First-principles data

## tetragonal In2AlAs2Sb (No. 119), pressure: 3 GPa
r2SCAN+D3(BJ) results
calculated band gap: 0.77 eV

## rhombohedral ordered Cd0.2Hg0.2Zn0.6S (No. 160)
DFT-r2SCAN results
formation energy: -0.77 eV/atom

## rhombohedral Cd2Mg4S5Se (No. 160)
DFT-r2SCAN results
lowest optical phonon at the zone centre (negative if imaginary): 29.41 cm⁻¹

## tetragonal SrMoF6 (No. 87)
MACE-MPA-0 (machine-learned potential) results
remark: doubtful; without LO-TO splitting
highest zone-center phonon: 587 cm-1

## HfTiCu (P4/nmm)
DFT-HSE06 results
volume: 17.1 Å³/atom

## monoclinic K2HSI (No. 11)
DFT-r2SCAN results
density: 2.499 g/cm³
mean distance to the nearest neighbour: 2.419 Å
lattice constant a: 6.900 Å
lattice constant b: 4.951 Å
lattice constant c: 9.344 Å
β of the conventional cell: 97.49 °

## cubic perovskite BaMoO3 (Pm-3m), -0.5% uniaxial strain along [001]
DFT-r2SCAN results
volume: 13.2 Å³/atom

## orthorhombic Cs2TiSe3 (No. 63), -2% biaxial strain parallel to (010)
DFT-HSE06 results
calculated band gap: 1.65 eV